| formula | case | method | ground-state partial charge on arsenic from Bader analysis [e] | Bader charge difference Δq of As (defective minus pristine crystal) [e] |
|---|---|---|---|---|
| cubic GaAs | substitutional S on the As site complexed with substitutional Sn on the Ga site, charge 0, atom: As with 3 Ga at 2.42 to 2.44 Å and 1 Sn at 2.68 Å, 2.7 Å from the defect | r2SCAN | -0.70 | -0.03 |